[r²SCAN+rVV10] AlB2-type CaB2: formation enthalpy = -0.23 eV per atom
[r²SCAN+rVV10] Ba4PdHg3 [Im-3m]: density = 7.86 g/cm^3, energy above the convex hull of competing phases = 54 meV atom⁻¹, cohesive energy (E_coh) = 2.49 eV per atom, DOS at E_F = 0.76 per eV per atom
[DFT-r2SCAN] Tl2Ba2Si2O7 [R-3m, #166]: density = 5.21 g/cm^3, energy above the convex hull of competing phases = 207 meV atom⁻¹, cohesive energy (E_coh) = 5.34 eV per atom
[r²SCAN+rVV10] Ti4O7 [C2/m]: net magnetization = 0.00 μ_B/atom